Calculated properties

ScCr(BO3)2 [R-3]
functional: r2SCAN
formation energy: -2.90 eV per atom